According to r²SCAN, the (110) surface of W2IrRh in P4/mmm (7.7 Å film) has a WF of 4.8 eV.
At the r2SCAN+rVV10 level, the point defect V(Te)^{0} (site 2 of 3) in W3MoS5Te3 in Pm (24 atoms/cell) shows an avg. 1NN radial relaxation around the defect (+ outward, − inward) of -0.133 Å and a greatest distance moved by any host atom of 0.175 Å.
According to HSE06, the point defect Cu(Zn) (site 2 of 2) in HZn2BO4 in P21 (1 in every 8 substituted) has a lattice parameter a of 5.787 Å, a b of 4.930 Å, a c-axis lattice parameter of 7.058 Å, an average bond length at the dopant site (4 nearest neighbors) of 1.958 Å and a per-atom volume change ΔV/V_0 of -0.754 %.
At the r²SCAN level, an YCo4Sn6(001) slab in I-42m (4.6 Å thick film) shows a WF of 4.6 eV.
At the HISS level, a PdSn(10-10) slab in P63/mmc (3.5 Å thick film) shows a computed E_g of 0.0 eV. Experiment gives bulk PdSn (B31, Pnma) a band gap of 0 eV (a metal, no gap).
At the r²SCAN level, TaCo6Al in P-6m2 shows a lattice parameter a of 5.073 Å and a c-axis lattice parameter of 4.182 Å.
According to HSE06, HfTi5CuTe2 in Amm2 has a heat of formation of -0.4 eV per atom.
According to PBEsol, Zr3GaN in Cmcm has an average volume per atom of 17 A^3/atom.
At the MACE-MPA-0 (machine-learned potential) level, CuAu3In5Sn3 in Cm shows a K_0 of 59 GPa.
At the DD-r2SCANH level, Rh substituting for Ru in NaRuF6 in R-3 (1 in 4) shows a computed energy gap between occupied and unoccupied states of 5.872 eV, a net magnetic moment of the simulation cell (spin only) of 11 Bohr magnetons and a highest spin magnetic moment among all atomic sites of 2.472 Bohr magnetons.
According to HSE06, the (110) surface of Sr2InSn in Fm-3m (5.6 Å film) has a WF of 2.8 eV.
At the r²SCAN level, the point defect In(Pt) in L10 CoPt in P4/mmm (12.5% In-doped) shows a lattice parameter a of 2.693 Å, a c-axis lattice parameter of 3.754 Å, an average bond length at the dopant site (12 nearest neighbors) of 2.737 Å and a per-atom volume change ΔV/V_0 of 1.934 %.
According to r²SCAN, the point defect V(Se)^{0} in a sheet of TeSe2 (36 atoms/cell) (remark: doubtful: the cells may differ in a second way, such as a distortion that only some of them made, so their differences needn't come from the stated change) has a conduction band minimum below the vacuum level of 4.6 eV.
At the PBEsol level, the point defect V(N)^{0} (site 2 of 4) in Hf3Zr5N8 in P-1 (vs. pure elements, 32 atoms/cell) shows a formation energy E_f of 3.4 eV.
At the BLYP level, the point defect Bi(Ta) in trirutile ZnTa2O6 (1 in every 8 substituted) (remark: doubtful: it includes the strain energy of another functional's geometry) shows an energy of substitution of 9.4 eV.
At the HSE06 level, a PbCd2STe2(11-20) slab in P3m1 (11.7 Å thick film) shows an ionization potential of 5.4 eV.
According to BLYP, Bi substituting for Te in CdHg2SeTe2 in I-4m2 (1 in 10) (remark: doubtful) has a net magnetic moment of the simulation cell (spin only) of 0.001 Bohr magnetons and a highest spin magnetic moment among all atomic sites of 0.000 Bohr magnetons.
According to PBEsol, the point defect Te(Se) in a sheet of Mg2SeI2 (1 in every 9 substituted) has an ionization potential of 6.1 eV.
At the PBEsol level, NaDySe2 in R-3m shows a computed E_g of 0.0 eV.
At the vdW-DF3-opt2 level, a film with its surfaces parallel to the (100) planes of Na4InBr5 (parent-cubic {310} orientation, with a thickness of about 14 Å) shows an ionization potential of 4.3 eV.
According to HSEsol, an IrCo8(001) slab in I4/mmm (5.3 Å thick film) has a computed E_g of 0.0 eV.
According to PBEsol, the point defect Cu(Sc)^{0} (next to 3 Cu, 4 Ni and 1 Pd) in Sc4PdNi2Cu in R-3m (vs. pure elements, 32 atoms/cell) has a formation energy E_f of 1.2 eV.
According to r²SCAN, WRu2 in I41/amd has a density of electronic states g(E) within roughly 0.4 eV on either side of the Fermi level of 0.753 states/eV per atom.
According to TM, the point defect Ga(i)^{0} in GaBPSb in P3m1 (vs. pure elements, 36 atoms/cell) (remark: doubtful: it includes the strain energy of another functional's geometry) has a formation energy E_f of 3.1 eV.